Calculated properties

TiPtPb [F-43m] / HSE06 hybrid DFT (remark: doubtful: two programs disagree under PBEsol) / calculated minimum vertical band gap: 2.043 eV
InGa7Se7S [P3m1], at 4.5 GPa / rev-vdW-DF2 / calculated minimum vertical band gap: 0.778 eV
YAgSe2 [P-421m] / r2SCAN meta-GGA / calculated minimum vertical band gap: 1.351 eV
HIrS2 [Pmn21] / revPBE0 / calculated minimum vertical band gap: 2.536 eV / median of the optical transition energies: 5.766 eV